PBEsol on HSE06 geometries predicts that a Hᵢ center in monoclinic HfO₂ (charge 0, spin 1/2, about C1 symmetry, nucleus: Hf with 7 O at 2.04 to 2.25 Å, 4.29 Å from the atom with the most spin) (remark: this charge is never the stable one; the isotropic part lacks core polarization) has an isotropic ¹⁷⁷Hf hyperfine coupling a of 18.4 MHz and an axial ¹⁷⁷Hf hyperfine coupling b (A∥ = a + 2b) of 1.29 MHz.